formula & case & functional & remark & result \\
\hline
Cl adsorbed on clean Al(110), coverage 8.9 nm⁻² & reaction 1/2 Cl2(g) → Cl(surface), cell area 0.90 nm² & r2SCAN+rVV10 & this method missed its lab check; a rebuilt layer, which a real surface needn't reach & mean differential reaction energy over the range from zero to this coverage -2.47 eV; avg. reaction energy, initial coverage 6.7 nm⁻², final coverage as stated -2.41 eV \\
F adsorbed on clean Cu(110), coverage 1.4 nm⁻² & reaction HF(g) → F(surface) + 1/2 H2(g), cell area 0.72 nm² & r2SCAN+rVV10 & this method missed its lab check & mean differential reaction energy over the range from zero to this coverage -0.66 eV \\
Si(111):H with one H on every top-layer Si atom, plus 10.4 adsorbed H per nm² & reaction 1/2 H2(g) → H(surface), cell area 1.15 nm² & RPBE//r2SCAN+rVV10 & r2SCAN+rVV10 missed its lab check on metals; a rebuilt layer, which a real surface needn't reach & mean differential reaction energy over the range from zero to this coverage 0.10 eV; avg. reaction energy, initial coverage 6.9 nm⁻², final coverage as stated -0.12 eV \\
a-HfO$_{2}$ (6.7 OH/nm²) with 1.7 HCl/nm² adsorbed & reaction HCl(g) → HCl(surface, split or whole), cell area 1.20 nm² & RPA@PBEsol//r2SCAN+rVV10 & not checked against measurements; one patch of a glass that a learned potential made & mean differential reaction energy over the range from zero to this coverage -1.36 eV \\
Si$_{0.5}$Ge$_{0.5}$(100)-(2×1), one H per dimer atom, with 3.3 H per nm² then replaced by F & reaction H(surface) + HF(g) → F(surface) + H2(g), cell area 1.23 nm² & r2SCAN+rVV10 & this method missed its lab check on metals; one random arrangement of the alloy & mean differential reaction energy over the range from zero to this coverage -1.03 eV; avg. reaction energy, initial coverage 1.6 nm⁻², final coverage as stated -1.02 eV \\
rearranged form of bare β-Si3N4(0001), after replacing 2 N by 3 O at 0.7 places per nm² & reaction 2 N(surface) + 3/2 O2(g) → 3 O(surface) + N2(g), cell area 1.50 nm² & HSE06//r2SCAN+rVV10 & not checked against measurements; its edge-sharing tetrahedra may be unusually reactive & mean differential reaction energy over the range from zero to this coverage -10.13 eV \\